DFT results

r2SCAN+rVV10 predicts that Pm-3m KZnF3(100) on Fm-3m PbS(100) has a work of separation of 1.30 J/m², a shortest distance across of 2.36 Å and an interface dipole of 0.654 eV.
r2SCAN+rVV10 gives a P3<sub>1</sub>21 GeO<sub>2</sub>(10-10)/Imma MgB<sub>7</sub>(011) stack a work of separation of 2.85 J/m², a shortest distance across of 1.46 Å and an interface dipole of -0.0677 eV.